SnNa2MgSe4 [I-4] was studied in DFT (PBEsol), where its harmonic mean of the directional hole effective masses equals 0.543 m₀. RaPtCl6 [R-3m] was studied in BEEF-vdW (remark: doubtful), where its harmonic mean of the directional hole effective masses equals 3.503 m₀. tungsten trioxide [P-421m] was studied in hybrid DFT (HSE06) (remark: doubtful), where its harmonic mean of the directional hole effective masses equals 1.575 m₀. Within r2SCAN+D4, C18H10Cl2O2Se2 [P21/c] is found to have a harmonic mean of the directional hole effective masses of 1.983 m₀. Within TASK, LaSH [P-6m2] (at a pressure of 6 GPa) is found to have a harmonic mean of the directional hole effective masses of 0.470 m₀. Within TASK, CIP [Pmmn] is found to have a harmonic mean of the directional hole effective masses of 2.156 m₀. Hg3BeS4 [P-43m] was studied in rSCAN, where its harmonic mean of the directional hole effective masses equals 0.881 m₀ and its median ħω of optical transitions equals 4.697 eV. CdPbTe2 [P3m1] was studied in GLLB-SC, where its harmonic mean of the directional hole effective masses equals 0.518 m₀.